With PBEsol, we obtain for tetragonal titanium disilicide in I4/mmm a ρ0λ within the basal plane of 6.764 10⁻¹⁶ Ω m² and an out-of-plane (c-axis) ρλ product of 8.616 10⁻¹⁶ Ω m².
With PBEsol, we obtain for rhombohedral ordered In0.5Ga0.5Te in R-3m a ρ0λ within the basal plane of 11.78 10⁻¹⁶ Ω m² and an out-of-plane (c-axis) ρλ product of 12.72 10⁻¹⁶ Ω m².
With PBEsol, we obtain for hexagonal RuMo intermetallic in P-6m2 a ρ0λ within the basal plane of 5.351 10⁻¹⁶ Ω m² and an out-of-plane (c-axis) ρλ product of 7.250 10⁻¹⁶ Ω m².
With LDA, we obtain for hexagonal close-packed thallium (at 1.5 GPa) a ρ0λ within the basal plane of 12.87 10⁻¹⁶ Ω m² and an out-of-plane (c-axis) ρλ product of 8.754 10⁻¹⁶ Ω m².
With PBEsol, we obtain for rhombohedral NbSnC2 (niobium tin carbide) in R3m a ρ0λ within the basal plane of 22.99 10⁻¹⁶ Ω m² and an out-of-plane (c-axis) ρλ product of 12.54 10⁻¹⁶ Ω m².
Calculations on rhombohedral TaNbCN in R3m with PBEsol yield a ρ0λ within the basal plane of 6.794 10⁻¹⁶ Ω m² and an out-of-plane (c-axis) ρλ product of 18.11 10⁻¹⁶ Ω m².
With PBE, we obtain for trigonal HfZrCN in P3m1 a ρ0λ within the basal plane of 22.11 10⁻¹⁶ Ω m² and an out-of-plane (c-axis) ρλ product of 8.337 10⁻¹⁶ Ω m².
With WC, we obtain for bct indium (at 4 GPa) (remark: doubtful: it relaxed to a cell whose proportions differ from the given one's by over 8%) a ρ0λ within the basal plane of 6.861 10⁻¹⁶ Ω m² and an out-of-plane (c-axis) ρλ product of 6.295 10⁻¹⁶ Ω m².